Simulation summary

Task: estimate the r2SCANh result for sursassite (Al3H3Mn2O14Si3).
Answer: lattice constant a 8.624 Å, lattice constant b 5.734 Å, lattice constant c 9.662 Å and cell angle β 109.16 degrees